Calculated properties

When the reaction [C2H3O2]* + MoF6 → F* + [C2H3O2]MoF5* at a full inhibitor layer of acetic acid (bound by AcOH → C2H3O2* + ½ H2; 7.4 per nm²) on bare W(110) (1.48 nm² cell, gas at 10 Pa) is calculated with transition-state theory on r2SCAN+rVV10 (remark: not checked against measurements; each molecule is taken to wait as the bound ion; with estimated vibrations), the log10(k$_{rev}$/s⁻¹) at 400 °C is -4.6 and the base-10 logarithm of the reactive sticking coefficient, 400 °C is -15.5.
When the gas-phase dissociation GaMe2(GeH3) → GaMe2 + GeH3 is calculated with ωB97M-V//ωB97X-D3(BJ) (remark: not checked against measurements), the bond dissociation energy D_0 is 2.85 eV.